{"formula": "LiCuIn2Se4(101) slab", "sg": "I-4", "xc": "r2SCAN", "surface energy σ [J m-2]": 0.4}